crystal  space group  theory  length of lattice vector a [Å]
calcium disilicide  P4$_3$32, no. 212  PBE  6.378